Compound & Symmetry & Case & Method & Remark & Result & experimental value \\
\hline
hydrolytic Si–H bond scission in Si(SiH3)2F–H promoted by the acid H3O⁺ in aqueous solution (silicon cluster model) & - & 3 further explicit waters, etchant at 1 mol/L, associative path & ωB97M-V/SMD//B3LYP-D4 & this method missed its lab check; probably too high, as the hydronium must stay beside the bond & free energy of activation ΔG_act (25 °C, max. rise from reactants or any prior minimum) 109.1 kJ mol⁻¹; log10 k (Eyring, per bond, k in s⁻¹, 25 °C, 1 M etchant) -6.3; log_10 of the second-order transition-state theory rate constant per bond in M⁻¹ s⁻¹ (25 °C, dilute limit) -6.3 & - \\
interstitial silicon near the interface of SiO2 on Si3N4 & - & 6.6 Å into the amorphous Si3N4 from interface 2, bonded to 4 N at charge +4, bonded to 1 H + 2 N + 1 Si at charge -2 & r2SCAN meta-GGA & one site in one model; a metastable level in HSE06; includes a wider rearrangement of the stack; the defect moves or rebonds away from this site; not converged with the cell's size; its depth differs with its charge; the same calculation in HSE06 missed its lab check & -1/-2 CTL referenced to the VBM of amorphous Si3N4 2.35 eV & - \\
amorphous In-Zn-O with In:Zn = 1:5 & - & Zn atom (bonded to 5 O; to 4 O without the defect; 2.73 Å from the defect) at interstitial H (charge +1; as a hydroxyl; nearest metals Zn at 2.4 Å, Zn at 2.5 Å, Zn at 2.5 Å, Zn at 2.6 Å and Zn at 2.6 Å) & r2SCAN meta-GGA & such values missed their lab check; a learned potential made the glass; includes a lasting rearrangement of the glass & ⁶⁷Zn quadrupolar coupling constant C_Q 15.8 MHz; EFG asymmetry parameter η 0.43 & - \\
clean MgO(100) & - & ligand transfer O* + TaF5 → O-TaF4* + F*, which hands F to a top Mg atom (originally bonded to 5 O), 1.41 nm² cell & HSE06-D3(BJ)//r2SCAN+rVV10 & not checked against measurements & pre-reaction adsorption energy, negative for a bound state -3.46 eV; reaction energy from the separated reactants to the product -0.82 eV & - \\
(10-10) LaCl3 surface & - & reaction La(NMe3)* + 3 Cl* → La vacancy + LaCl3(NMe3)(g) at a top La atom (originally bonded to 8 Cl), 1.96 nm² cell & HSE06-D3(BJ)//r2SCAN+rVV10 & not checked against measurements & desorption energy of the volatile etch product 4.64 eV & - \\
layered hexagonal (held flat) AlN with Ga on 8.33% of the cation sites and Gd on 8.33% of the cation sites & - & stress-free, one quasi-random Al40Ga4Gd4N48 cell & HSE06 on r2SCAN+rVV10 geometries & this method missed its lab check; 4f levels left out & calculated band-gap energy (counting any defect levels) 3.81 eV & - \\
wurtzite aluminium nitride & - & substitutional Ga on the Al site adjacent to an Al-site vacancy, net spin 2 μB at charge -1 and 1 μB at charge -2 & HSE06 + one-dimensional multiphonon theory & the carrier changes its orbital on the way; from an extrapolated curve; other routes probably dominate; such values missed their lab check badly, and real capture can be far faster & hole-capture cross section of the -2 charge state at 300 K, direct multiphonon process 9.8e-21 cm²; hole-capture cross section of the -2 charge state at 150 K, direct multiphonon process 8.8e-21 cm²; hole-capture cross section of the -2 charge state at 450 K, direct multiphonon process 2.4e-20 cm²; nonradiative hole capture coefficient at 300 K, direct multiphonon emission, for a centre initially in charge state -2 9.1e-14 cm³/s; activation energy of the hole capture cross section near 300 K for charge state -2 0.03 eV & - \\
monoclinic gallia & - & substitutional Se on the O site, charge +3, spin 1/2, on the O site with 3 Ga at a mean 1.91 Å, about C1 symmetry & r2SCAN on HSE06 geometries & this charge is never the stable one & total net spin on gallium atoms 0.03 electrons; total net spin on oxygen atoms 0.43 electrons; total net spin on selenium atoms 0.54 electrons & - \\
a rearranged form of amorphous InGaZnO4 with OH, after adsorbing 5.2 HCl per nm² & - & 1.16 nm² cell & RPBE//r2SCAN+rVV10 & a rebuilt layer, which a real surface needn't reach; one patch of a glass that a learned potential made & vacuum potential energy step change from the unmodified surface, relative to the deep-slab potential 1.16 eV & - \\
bixbyite indium sesquioxide & Ia-3 & substitutional Mo on the In site adjacent to F in an interstitial position, charge +1, spin 1/2, on the In site with 6 O at a mean 2.19 Å, about C1 symmetry, nucleus: In with 6 O at 2.13 to 2.22 Å, 3.42 Å from the atom with the most spin & r2SCAN on HSE06 geometries & the isotropic part lacks core polarization & Fermi contact hyperfine parameter a of ¹¹⁵In 174 MHz; axial component of the ¹¹⁵In hyperfine tensor, (A∥ − a_iso)/2 1.92 MHz & - \\
α-cristobalite SiO2(101) with 4.9 single silanols per nm² & - & O atom (in C5H5O3Ru; bonded to 2 O) of the adsorbed product of the step O-Ru(C5H5)* + O3 → O-Ru(C5H5O3)* (earlier: RuCp2 binds at O-H and loses Cp as CpH), coverage 0.61 per nm² & r2SCAN ΔSCF on r2SCAN+rVV10 geometries & its lab check passed, but had no case like this; the product may have lower forms & O 1s CLS in the initial-state approximation, relative to the substrate peak 2.84 eV & - \\
GaSb (F-43m) with Al on 3.12% of the Ga sites (5.5×10²⁰ cm⁻³) & - & periodic array of neutral dopants, at the undoped r2SCAN+rVV10 lattice, no spin-orbit coupling & LAK on r2SCAN geometries & not checked against measurements & VBM shift upon doping, with host-core alignment -0.011 eV; unfolded weight at the valence band edge E_v 100 %; Al character at the top of the valence band 0.4 %; doping-induced conduction band edge shift (aligned at the host cores) 0.035 eV; unfolded weight at the conduction band edge E_c 98 %; Al character at the bottom of the conduction band 0.4 % & - \\
hydrogen interstitial defect in a-In-Mg-O, In/Mg = 5/1 & - & 145-atom sample no. 2, Fermi level at the conduction band minimum, against ½H2 & DD-PBE0 & a learned potential made the glass; not checked against measurements & minimum formation energy among the sites for charge +1 -1.22 eV; lowest formation energy over sites at charge -1, considering only hydride configurations at -1 0.62 eV & - \\
InGaZnO4 (R3m) with B on 6.25% of the Zn sites (7.7×10²⁰ cm⁻³) & - & crystal with Ga and Zn in separate layers, periodic array of neutral dopants, at the undoped r2SCAN lattice, site symmetry m, no spin-orbit coupling & r2SCAN meta-GGA & not checked against measurements; another form is close in energy, and other methods may prefer it & penetration of the Fermi level into the conduction band 0.994 eV & - \\
bare Rh(111) & - & ordered monolayer of the phosphonic acid C2H7O3P (R-PO(OH)2 → RPO3H* + ½ H2, R = ethyl), 3.22 molecules per nm², 1 per cell & optB88-vdW on rev-vdW-DF2 geometries & not checked against measurements; noisy by about 0.05 eV & bare-substrate work function 5.47 eV & - \\
monolayer WSe2 & - & etch step ClF3(g) → ClF2 (near the surface, with no covalent bond to it) + F (on 1 Se), where the ClF2 is held as an anion (ClF3 breaking its Cl-F bond), 1.51 nm² cell & r2SCAN+rVV10 & - & fluorine–chlorine separation in the transition state for the bond that breaks 1.85 Å & - \\
rhodium monosilicide & Pnma & C hopping between interstitial positions & RPBE on rescaled r2SCAN geometries & not checked against measurements & migration energy for three-dimensional diffusion excluding zero-point energy 1.12 eV; energy barrier to diffusion in 3D with zero-point vibrational energy from r2SCAN 1.08 eV & - \\
amorphous HfF4 & - & ligand transfer F* + SiBr4 → Br* + SiFBr3, which hands Br to a top Hf atom (originally bonded to 6 F), 1.39 nm² cell & rev-vdW-DF2//r2SCAN+rVV10 & not checked against measurements; one site of one small amorphous model & pre-reaction adsorption energy, negative for a bound state -0.41 eV; energy change of reaction, separated reactants to products after desorption -0.26 eV; reaction energy with products still adsorbed, relative to the separated reactants -0.47 eV; E_des(product) 0.22 eV & - \\
5-coordinate surface site on α-AlF3(01-12) & - & ligand transfer F* + Zn(CH3)2 → CH3* + ZnF(CH3), which hands CH3 to a top Al atom (originally bonded to 5 F), 1.92 nm² cell & ωB97M-V//r2SCAN+rVV10 & not checked against measurements & pre-reaction adsorption energy, negative for a bound state -1.09 eV; energy change of reaction, separated reactants to products after desorption 1.67 eV; reaction energy with products still adsorbed, relative to the separated reactants -0.32 eV; E_des(product) 1.99 eV & - \\
O vacancy with added H near the interface of SiO2 on relaxed Si0.25Ge0.75(001) & - & 0.0 Å into the amorphous SiO2 from interface 1 & HSE06 hybrid DFT & one site in one model; shallow levels aren't counted & most stable defect charge state with the Fermi energy at the valence-band maximum of Si0.25Ge0.75 1 e; charge state with the lowest formation energy for E_F at the CBM of Si0.25Ge0.75 -1 e & - \\
Ga vacancy near the interface of an Al2SiO5 layer on a GaN(0001) substrate & - & 3.5 Å into the GaN from interface 1, the Ga face, (0001), of GaN against Al2SiO5, at a site bonded to 4 N & HSE06 hybrid DFT & one site in one model; the defect moves or rebonds away from this site & integrated spin density in charge state +2 1 μ_B; shortest distance between N atoms on opposite sides of the vacancy, charge state +2 1.45 Å; Hirshfeld spin moment of the N atom carrying the most spin, charge state +2 0.61 μ_B & - \\
bilayer of H-MoSeTe (Se-Mo-Te from the bottom) sliding from AbA BaB to AbA CbC stacking & - & sites lettered from the bottom, anions in capitals & optB86b-vdW & not checked against measurements; sensitive to the choice of valence shells & interlayer E_b (AbA BaB) 26.06 meV/Å²; interlayer slip barrier from AbA BaB stacking 34.65 meV per unit cell; interlayer slip barrier per unit area from the AbA BaB-stacked structure 3.450 meV/Å²; interlayer sliding barrier starting from AbA CbC stacking 4.04 meV per unit cell; peak shear stress τ_peak for interlayer slip from AbA BaB stacking 681 MPa & - \\
lone Ag ad-atom directly on TaC(100), with no layer in between & - & - & transition-state theory on RPBE with r2SCAN+rVV10's prefactor & the same calculation in r2SCAN+rVV10 missed its lab check on barriers; only a scale, as the barrier is under 3 kT & adatom hop rate per path along the easy diffusion direction at 25 °C 1.8e+11 s⁻¹; adatom hop rate per path along the easy diffusion direction at 100 °C 2.4e+11 s⁻¹; adatom hop rate per path along the easy diffusion direction at 250 °C 3.1e+11 s⁻¹; adatom hop rate per path along the easy diffusion direction at 400 °C 3.7e+11 s⁻¹ & - \\
OsAl & Pm-3m & Ti migration by the vacancy mechanism, starting from Ti on Os's site and a vacancy of Os, whose lowest pair has Ti moved to Al's site & PBEsol on r2SCAN geometries & not checked against measurements; an upper bound; activation energies built on it missed their lab check & 3D migration barrier 3.32 eV; energy of the highest solute–vacancy exchange transition state above the lowest-energy solute–vacancy pair 1.81 eV & - \\
bare (001) surface of monoclinic ZrO2 & - & etch step *ZrCl2 + HCl(g) → *ZrCl2-Cl + H (on 1 O), where Cl is shared with Zr (HCl splitting its H-Cl bond; once the site has reacted with 2 HCl), 1.07 nm² cell & HSE06-D3(BJ)//r2SCAN+rVV10 & the surface is metastable, as it has a lower form & calculated energy gap E_g of the thin slab with its surface states prior to the reaction 4.94 eV; pre-reaction highest occupied energy level of the slab with respect to vacuum -8.24 eV; lowest unoccupied orbital energy of the initial slab on the absolute vacuum scale -3.31 eV; calculated electronic band gap of the product-adsorbed thin slab, with surface states included 4.82 eV & - \\
beta-Si3N4 & P63/m & C on Si's site next to Hf on Si's site, net spin 0 μB at charge 0 and 1 μB at charge -1 & HSE06 + one-dimensional multiphonon theory & depends on where the coupling is taken; such values missed their lab check badly, and real capture can be far faster & electron-capture cross section of the 0 charge state at 300 K, direct multiphonon process 2.4e-21 cm²; electron-capture cross section of the 0 charge state at 150 K, direct multiphonon process 2e-21 cm²; electron-capture cross section of the 0 charge state at 450 K, direct multiphonon process 4.4e-21 cm²; electron trapping coefficient at 300 K via direct multiphonon emission, trap charge state 0 prior to capture 3.3e-14 cm³/s; E_σ for electron capture near 300 K, initial charge state q = 0 0.02 eV & - \\
bilayer of PtSSe (Se-Pt-S from the bottom) on PtSSe (S-Pt-Se from the bottom) in AbC BcA stacking & - & sites lettered from the bottom, anions in capitals & HSE06-D3(BJ) on r2SCAN+rVV10 geometries & not checked against measurements; sensitive to the layer spacing, which this method didn't relax & relative energy with respect to AbC AbC stacking 26.82 meV per unit cell & - \\
cobalt metal & Fm-3m & (243) slab, unreconstructed, vicinal to (111) & r2SCAN+rVV10 on rescaled PBEsol geometries & not checked against measurements & surface energy γ 3.00 J m-2 & Co (Fm-3m): mean surface energy 2.282 J/m² (high temperature, near melting point) \\
decomposition of C2H2* to CHC* + H* on Ru/Si-terminated RuSi(110) in the CsCl structure type, preloaded with 14.4 Si/nm² & - & 0.97 nm² cell & harmonic transition-state theory on optB88-vdW//rev-vdW-DF2 & the same calculation in rev-vdW-DF2 missed its lab check on clean surfaces' barriers; the barrier may be too high, as the path starts above the reactants' lowest state; the surface itself rearranges; the barrier may be too low, as DFT didn't follow the whole path & log₁₀ of the surface reaction probability per collision from the gas phase at 300 °C -0.1 & - \\
the reaction H2O2* → 2 OH* on Mo(110) & - & - & optB88-vdW//rev-vdW-DF2 & the same calculation in rev-vdW-DF2 missed its lab check; no saddle, as the path falls straight to the products; a reactant or product has no intact minimum & top of the proposed energy profile, with the gas-phase reactant as the zero of energy -0.91 eV & - \\
amorphous In-Ga oxide (In:Ga = 2:1) & - & O atom (bonded to 3 In and 1 Ga; 3.55 Å from the defect) at interstitial H (charge -1; as a hydroxyl; nearest metals In at 2.1 Å, In at 2.4 Å, In at 2.4 Å, In at 2.7 Å and In at 2.8 Å) & LAK on r2SCAN geometries & such values missed their lab check; a learned potential made the glass; the structure isn't a minimum in HSE06; it may ionize in a larger cell; metals trap two of the electrons, and in HSE06 such forms are almost never as stable as charge +1 & ¹⁷O quadrupole coupling constant (C_Q) 1.41 MHz & - \\
gas-phase ion-pair formation e⁻ + MoOCl(NEtMe) → MoO(NEtMe)⁺ + Cl⁻ + e⁻ & - & - & CCSD(T)//ωB97X-D3(BJ) & not checked against measurements; some of this molecule's thresholds have a large triples correction; a ground state's spin is unsure & E_th (thermochemical, 0 K) 8.05 eV & - \\